Simulation summary

| Formula | Space group | Method | Result |
|---|---|---|---|
| TiNb3C4 | Pm-3m | DFT-PBEsol | volume 10.8 Å³/atom |
| tetragonal PbFI | P4/nmm | DFT-PBEsol | elastic constant C13 13.77 GPa; elastic constant C33 13.96 GPa; elastic constant C44 9.95 GPa; Poisson's ratio (Hill average) 0.246; longitudinal speed of sound in a polycrystal 2.199 km/s; transverse speed of sound in a polycrystal 1.276 km/s |